Computed values

C9H9CuNO2S [P-1] was studied in r2SCAN+rVV10 shifted to the HSE06 gap, where its refractive index extrapolated to infinite wavelength equals 1.98, its electronic dielectric constant equals 3.93, its refractive index n (λ = 589 nm) equals 2.14, its long-wavelength birefringence equals 0.673, its optical anisotropy Δn (589 nm) equals 0.928 and its direct absorption edge (α = 1 μm⁻¹) equals 2.71 eV.
Tb2SiI2 [P-3m1, trigonal] was studied in r2SCAN+rVV10 shifted to the HSE06 gap, where its refractive index extrapolated to infinite wavelength equals 3.69, its electronic dielectric constant equals 13.6, its refractive index n (λ = 589 nm) equals 2.33, its long-wavelength birefringence equals 1.214, its optical anisotropy Δn (589 nm) equals 1.552 and its direct absorption edge (α = 1 μm⁻¹) equals 0.74 eV.
Within r2SCAN+U shifted to the HSE06 gap, SrCo2(HAsO4)(AsO4)(OH)·H2O [P21/c, monoclinic] is found to have a refractive index extrapolated to infinite wavelength of 1.76, an electronic dielectric constant of 3.10, a refractive index n (λ = 589 nm) of 1.78, a long-wavelength birefringence of 0.027, an optical anisotropy Δn (589 nm) of 0.029 and an Abbe number Vd of 47.
LiP5 [Pna21, orthorhombic] was studied in r2SCAN shifted to the HSE06 gap, where its refractive index extrapolated to infinite wavelength equals 3.06, its electronic dielectric constant equals 9.36, its refractive index n (λ = 589 nm) equals 3.50, its long-wavelength birefringence equals 0.122, its optical anisotropy Δn (589 nm) equals 0.117 and its direct absorption edge (α = 1 μm⁻¹) equals 2.28 eV.
La2Be2O5 (BEL) [C2/c, monoclinic] was studied in r2SCAN shifted to the HSE06 gap, where its refractive index extrapolated to infinite wavelength equals 1.98, its electronic dielectric constant equals 3.92, its refractive index n (λ = 589 nm) equals 2.01, its long-wavelength birefringence equals 0.062, its optical anisotropy Δn (589 nm) equals 0.064 and its Abbe number Vd equals 46.
Within r2SCAN+U shifted to the HSE06 gap, Cs2RbMo3F12 [R-3m] is found to have a refractive index extrapolated to infinite wavelength of 1.55, an electronic dielectric constant of 2.42, a refractive index n (λ = 589 nm) of 1.57, a long-wavelength birefringence of 0.039, an optical anisotropy Δn (589 nm) of 0.041 and an Abbe number Vd of 50.
Within r2SCAN shifted to the HSE06 gap, GaPdCsF6 [P312, trigonal] is found to have a refractive index extrapolated to infinite wavelength of 1.47, an electronic dielectric constant of 2.15, a refractive index n (λ = 589 nm) of 1.48, a long-wavelength birefringence of 0.031, an optical anisotropy Δn (589 nm) of 0.035 and an Abbe number Vd of 55.
Within r2SCAN shifted to the HSE06 gap with spin–orbit coupling, Ag2PbSnCl6 [R3] is found to have a refractive index extrapolated to infinite wavelength of 2.05, an electronic dielectric constant of 4.22, a refractive index n (λ = 589 nm) of 2.13, a long-wavelength birefringence of 0.067, an optical anisotropy Δn (589 nm) of 0.081 and an Abbe number Vd of 18.
Sr2Bi2Se5 [P-3m1] was studied in r2SCAN shifted to the HSE06 gap with spin–orbit coupling, where its refractive index extrapolated to infinite wavelength equals 3.31, its electronic dielectric constant equals 11.0, its refractive index n (λ = 589 nm) equals 3.68, its long-wavelength birefringence equals 0.379, its optical anisotropy Δn (589 nm) equals 0.190 and its direct absorption edge (α = 1 μm⁻¹) equals 0.72 eV.
CeCl3·7H2O [P-1] was studied in r2SCAN+rVV10 shifted to the HSE06 gap, where its refractive index extrapolated to infinite wavelength equals 1.52, its electronic dielectric constant equals 2.32, its refractive index n (λ = 589 nm) equals 1.53, its long-wavelength birefringence equals 0.030, its optical anisotropy Δn (589 nm) equals 0.031 and its Abbe number Vd equals 88.
C8H8N2S [P-1, triclinic] was studied in r2SCAN+rVV10 shifted to the HSE06 gap, where its refractive index extrapolated to infinite wavelength equals 1.92, its electronic dielectric constant equals 3.68, its refractive index n (λ = 589 nm) equals 2.03, its long-wavelength birefringence equals 0.666, its optical anisotropy Δn (589 nm) equals 0.831 and its Abbe number Vd equals 8.3.
Within r2SCAN shifted to the HSE06 gap, Ca12Be17O29 [F-43m] is found to have a refractive index extrapolated to infinite wavelength of 1.65, an electronic dielectric constant of 2.71, a refractive index n (λ = 589 nm) of 1.66, an Abbe number Vd of 60, a direct absorption edge (α = 1 μm⁻¹) of 5.83 eV and a calculated energy difference ΔE (absorption onset minus band gap) of 0.78 eV.
Within r2SCAN+rVV10 shifted to the HSE06 gap, Nb6CsI11 [P6322, hexagonal] is found to have a refractive index extrapolated to infinite wavelength of 2.62, an electronic dielectric constant of 6.88, a refractive index n (λ = 589 nm) of 2.63, a long-wavelength birefringence of 0.061, an optical anisotropy Δn (589 nm) of 0.207 and a direct absorption edge (α = 1 μm⁻¹) of 1.32 eV.
Within r2SCAN shifted to the HSE06 gap, Sr2H3I [P-3m1] is found to have a refractive index extrapolated to infinite wavelength of 2.03, an electronic dielectric constant of 4.12, a refractive index n (λ = 589 nm) of 2.11, a long-wavelength birefringence of 0.019, an optical anisotropy Δn (589 nm) of 0.036 and an Abbe number Vd of 17.
Within r2SCAN shifted to the HSE06 gap, RhPO4 (rhodium orthophosphate) [Imma, orthorhombic] is found to have a refractive index extrapolated to infinite wavelength of 2.01, an electronic dielectric constant of 4.04, a refractive index n (λ = 589 nm) of 2.09, a long-wavelength birefringence of 0.068, an optical anisotropy Δn (589 nm) of 0.059 and an Abbe number Vd of 16.
Within r2SCAN shifted to the HSE06 gap, NdHO (neodymium hydride oxide) [P4/nmm, tetragonal] is found to have a refractive index extrapolated to infinite wavelength of 2.09, an electronic dielectric constant of 4.35, a refractive index n (λ = 589 nm) of 2.15, a long-wavelength birefringence of 0.028, an optical anisotropy Δn (589 nm) of 0.038 and an Abbe number Vd of 23.